Computed values

Within HSE06-D3//r²SCAN+rVV10, SiH2Cl2 adsorbate on a fluorinated α-Al2O3(0001) slab, 15.3 bridging F atoms/nm² (coverage 0.73 per nm², intact) (remark: not checked against measurements) is found to have an Ead (negative values indicate attraction to the surface) of -0.38 eV.